| Crystal | Space group | Functional | Result |
|---|---|---|---|
| TiRuO4 | No. 65 | DFT-r2SCAN | interband ε2 at 0.5 eV 1.7; interband ε2 at 0.75 eV 1.2; interband ε2 at 1 eV 3.9; interband ε2 at 1.25 eV 5.9; interband ε2 at 1.5 eV 9.7; interband ε2 at 2 eV 4.5 |
| PbIr2O6 | No. 162 | DFT-r2SCAN | Pb 6s partial density of states at the Fermi level per eV per Pb atom 0.034; Pb 6p partial density of states at the Fermi level per eV per Pb atom 0.089; Ir 5d partial density of states at the Fermi level per eV per Ir atom 0.74; O 2p partial density of states at the Fermi level per eV per O atom 0.24 |
| SmPO4 | P21/c | DFT-r2SCAN | ratio of bulk to shear moduli (K/G) 2.02; longitudinal acoustic velocity 6.19 km s⁻¹; vt 3.38 km s⁻¹; Debye sound velocity vD 3.77 km s⁻¹; Debye temperature TD 492 K; κL,min 1.4 W/m·K |
| NiMnTeS | No. 160 | r2SCAN+rVV10 | magnitude of ms(Ni) with SOC 0.47 Bohr magnetons; magnitude of ms(Mn) with SOC 3.93 Bohr magnetons |
| La3Ag4Zn4 | Immm | DFT-r2SCAN | volume 22.6 Å³/atom |
| Bi4Ir6O19 | I23 | DFT-r2SCAN | ⟨q_Bader⟩(Bi) 2.04 e; ⟨q_Bader⟩(Ir) 1.86 e; ⟨q_Bader⟩(O) -1.02 e |
| Sc4C5 | No. 55 | DFT-r2SCAN | electron occupation of the 3d subshell per scandium atom 1.8; Sc 3d-band center vs. EF (occupied states) -2.75 eV; electron occupation of the 2p subshell per carbon atom 3.3; C 2p-band center vs. EF (occupied states) -4.13 eV |
| RbBe2NpCl8 | No. 148 | r2SCAN+rVV10 | volume 24.9 Å³/atom |
| CeCr2B6 | No. 71 | DFT-r2SCAN | resistivity × MFP, worst axis 23.2 ×10⁻¹⁶ Ω m² |
| SrPbMnCl6 | No. 163 | r2SCAN+U+rVV10 | formation energy relative to the convex hull 62 meV/atom; calculated density 3.68 g/cm3; formation energy E_f calculated with spin–orbit coupling (SOC) -1.863 eV/atom |
| MgMnF4 | No. 14 | r2SCAN+U | maximum local spin magnetic moment μ_spin within a sphere 4.23 Bohr magnetons; energy by which the best altermagnetic configuration is favored over the best non-altermagnetic one -0.3 meV per magnetic atom |
| EuDy2S4 | Pnma | DFT-r2SCAN | effective mass of electrons along the crystallographic b axis 0.38 mₑ; c-axis electron effective mass 0.75 mₑ; effective electron mass in the a direction 1.6 mₑ |
| Nb2AuGa3 | No. 194 | DFT-r2SCAN | Ga quadrupolar coupling constant CQ (absolute value) 12.3 MHz; highest zero-field quadrupole resonance frequency of the Ga nuclei 6.44 MHz |
| Ca8Sb5As | I-4 | r2SCAN+rVV10 | stiffness coefficient c16 -3.8 GPa |
| Cr2V4O13 | No. 14 | r2SCAN+U | ratio of bulk to shear moduli (K/G) 1.45; longitudinal acoustic velocity 5.44 km s⁻¹; vt 3.26 km s⁻¹; Debye sound velocity vD 3.61 km s⁻¹; Debye temperature TD 441 K; κL,min 1.1 W/m·K |
| CaIrIn2Al2 | No. 51 | DFT-r2SCAN | mean interband ε″ (800–2500 nm) 17 |